First-principles data

Formula & Space group & Case & measured & Functional & Remark & Result \\
\hline
B-type Er$_{2}$SiO$_{5}$ & - & T/K = 600 & - & r²SCAN & - & phonon frequency below which 50% of the heat is carried for a grain size of 100 nm 54 cm-1; phonon frequency below which 90% of the heat is carried for a grain size of 100 nm 261 cm-1 \\
SrCa$_{2}$ZnSe$_{4}$ & Cmcm & - & - & r2SCAN+rVV10 & has imaginary modes & most negative phonon frequency -41 cm-1; high-frequency edge of the phonon DOS 267 cm-1; highest zone-centre LO frequency 267 cm-1 \\
CuIrSiS$_{4}$ & Imma & conduction-band electrons & - & HSE06 with spin–orbit coupling & - & thermoelectric power at 300 K and a carrier density of 1e+18 cm⁻³ -395 μV/K; thermoelectric power at 300 K and a carrier density of 1e+19 cm⁻³ -207 μV/K; thermoelectric power at 300 K and a carrier density of 1e+20 cm⁻³ -72 μV/K \\
C10H8AgN3O2 & P2/c & hole carriers & - & r2SCAN with spin–orbit coupling & The undoped crystal's own electrons and holes change the coefficient by 10 μV/K or more up to 10¹⁹ per cm³ at 900 K, and the second set's often at heavier doping and lower temperature too. Those values hang on the gap, and on giving electrons and holes the same relaxation time. r2SCAN usually makes a gap too narrow. HSE06 gives these bands a gap of 2.16 eV & thermoelectric power at 300 K and a carrier density of 1e+18 cm⁻³ 681 μV/K; thermoelectric power at 300 K and a carrier density of 1e+19 cm⁻³ 482 μV/K; thermoelectric power at 300 K and a carrier density of 1e+20 cm⁻³ 286 μV/K; thermoelectric power at 300 K and a carrier density of 1e+21 cm⁻³ 103 μV/K \\
Y$_{2}$AlSi$_{2}$ & Immm & - & - & r²SCAN & - & T$_{c}$ assuming an effective Coulomb repulsion μ* of 0.10 0.87 K; T$_{c}$ assuming an effective Coulomb repulsion μ* of 0.16 0.00 K \\
Pt$_{2}$AuS$_{4}$ & P2/m & T/K = 300 & - & r²SCAN & - & frequency at 50% cumulative lattice thermal conductivity 116 cm-1; frequency at 90% cumulative lattice thermal conductivity 168 cm-1 \\
TiO & P$\bar{6}$2m & - & TiO (NaCl type, Fm-3m): linear thermal expansion coefficient = 12.3 10⁻⁶/K & r2SCAN+U & - & α$_{V}$/3 at 100 K 2.5 10⁻⁶/K; α$_{V}$/3 at 200 K 6.6 10⁻⁶/K; α$_{V}$/3 at 300 K 8.9 10⁻⁶/K; α$_{V}$/3 at 400 K 10.0 10⁻⁶/K; α$_{V}$/3 at 500 K 10.6 10⁻⁶/K; α$_{V}$/3 at 700 K 11.3 10⁻⁶/K \\
BaSrSi4O4N4 & P1 & - & - & r²SCAN & - & calculated bandgap 4.9 eV \\
NaNbS$_{2}$ & P6$_{3}$/mmc & p-type transport & - & r2SCAN with spin–orbit coupling & The undoped crystal's own electrons and holes change the coefficient by 10 μV/K or more up to 10¹⁹ per cm³ at 900 K, and the second set's often at heavier doping and lower temperature too. Those values hang on the gap, and on giving electrons and holes the same relaxation time. r2SCAN usually makes a gap too narrow. HSE06 gives these bands a gap of 1.12 eV & thermoelectric power at 600 K and a carrier density of 1e+18 cm⁻³ 521 μV/K; thermoelectric power at 600 K and a carrier density of 1e+19 cm⁻³ 329 μV/K; thermoelectric power at 600 K and a carrier density of 1e+20 cm⁻³ 149 μV/K; thermoelectric power at 600 K and a carrier density of 1e+21 cm⁻³ 88 μV/K \\
half-Heusler YNiBi & F-43m & - & - & HSE06 with spin–orbit coupling & - & σ/τ (undoped, 300 K) 0.14 ×10¹⁸ per Ω m s; σ/τ (undoped, 600 K) 1.7 ×10¹⁸ per Ω m s; σ/τ (undoped, 900 K) 5.0 ×10¹⁸ per Ω m s \\
MgGe2O5 & P-1 & at 300 K & - & r²SCAN & - & frequency at 50% cumulative lattice thermal conductivity 88 cm-1; frequency at 90% cumulative lattice thermal conductivity 251 cm-1 \\
Sr$_{2}$MgGe$_{2}$O$_{7}$ & P$\bar{4}$2$_{1}$m & Sr 3d XPS peak, reference: strontium, in space group 225 & - & r²SCAN & - & E$_{B}$ measured from E$_{VBM}$ 131.09 eV; shift in binding energy -3.11 eV; initial-state core-level shift -5.25 eV; final-state part of the XPS binding energy shift 2.14 eV \\
La$_{3}$LuBeS$_{7}$ & P6$_{3}$ & T/K = 300 & - & r²SCAN & - & frequency at 50% cumulative lattice thermal conductivity 35 cm-1; frequency at 90% cumulative lattice thermal conductivity 109 cm-1 \\
CaLa2S4 & I-42d & at 600 K & - & r²SCAN & - & median phonon MFP for thermal transport 9.1 nm; median speed of heat-carrying phonons 2.5 km s⁻¹; median lifetime of heat-carrying phonons 3.4 ps \\
K$_{3}$YF$_{6}$ & P2$_{1}$/c & conduction-band electrons & - & HSE06 with spin–orbit coupling & - & thermoelectric power at 900 K and a carrier density of 1e+18 cm⁻³ -566 μV/K; thermoelectric power at 900 K and a carrier density of 1e+19 cm⁻³ -369 μV/K; thermoelectric power at 900 K and a carrier density of 1e+20 cm⁻³ -182 μV/K \\
ordered Mg$_{0.75}$Zn$_{0.25}$O & R$\bar{3}$m & T/K = 600 & - & r²SCAN & - & median phonon MFP for thermal transport 3.8 nm; median speed of heat-carrying phonons 4.0 km s⁻¹; median lifetime of heat-carrying phonons 0.96 ps \\
double perovskite Cs$_{2}$NaHoCl$_{6}$ & - & p-type transport & - & HSE & - & thermoelectric power at 600 K and a carrier density of 1e+18 cm⁻³ 801 μV/K; thermoelectric power at 600 K and a carrier density of 1e+19 cm⁻³ 603 μV/K; thermoelectric power at 600 K and a carrier density of 1e+20 cm⁻³ 404 μV/K; thermoelectric power at 600 K and a carrier density of 1e+21 cm⁻³ 206 μV/K \\
AuIrF$_{6}$ & P$\bar{1}$ & - & - & r2SCAN+rVV10 & - & mean phonon frequency ⟨ω⟩ for Au atoms 98 cm-1; mean phonon frequency ⟨ω⟩ for Ir atoms 191 cm-1; mean phonon frequency ⟨ω⟩ for F atoms 323 cm-1 \\
Sn(IO3)4 & P-1 & at 300 K & - & r2SCAN+rVV10 & - & κ$_{lat}$ 1.8 W m-1 K-1; isotopically pure κ$_{ph}$ 1.8 W m-1 K-1; lattice thermal conductivity of a polycrystal with 100 nm grains 1.6 W m-1 K-1; phononic thermal diffusivity 0.89 mm²/s; volumetric heat capacity at constant volume 2.07 MJ/(m³ K); mode-heat-capacity-weighted average anharmonic linewidth as a percentage of frequency 3.4 \\
Nb$_{3}$Te$_{2}$ & I4/mmm & - & - & r²SCAN & - & electron-phonon interaction constant λ$_{el}$-ph 0.51; relative contribution of the three lowest phonon branches to λ 27 %; SC transition temperature (Tc) 1.1 K; anisotropic superconducting transition temperature 1.5 K; McMillan T$_{c}$ 1.3 K; Allen–Dynes T$_{c}$ 1.4 K \\
Mg2Sn2As3P & C2 & - & - & HSE06 with spin–orbit coupling & - & undoped Seebeck coefficient α at 900 K (scattering rate ∝ DOS) -814 μV/K \\
CuAu$_{2}$F$_{8}$ & P2$_{1}$/c & - & - & r²SCAN & - & high-frequency edge of the phonon DOS 638 cm-1; highest zone-centre LO frequency 638 cm-1; centroid of the phonon DOS 276 cm-1; first-moment Debye temperature 529 K; largest frequency gap in the phonon band structure 88 cm-1; ZPE 51.3 meV per atom \\
YCrO$_{4}$F & C2/m & conduction-band electrons & - & HSE06 with spin–orbit coupling & - & thermoelectric power at 300 K and a carrier density of 1e+18 cm⁻³ -576 μV/K; thermoelectric power at 300 K and a carrier density of 1e+19 cm⁻³ -379 μV/K; thermoelectric power at 300 K and a carrier density of 1e+20 cm⁻³ -190 μV/K; thermoelectric power at 300 K and a carrier density of 1e+21 cm⁻³ -56 μV/K \\
Sr2SnGeSe4 & P2/m & - & - & r2SCAN and r2SCAN+rVV10 & has imaginary modes & high-frequency dielectric constant 8.71; refractive index n 2.95; Δn 0.317; R (below E$_{g}$) 0.244; electronic part of the polarisability (α$_{el}$) 38.2 Å³ per formula unit; highest polar longitudinal optical phonon frequency 200 cm-1 \\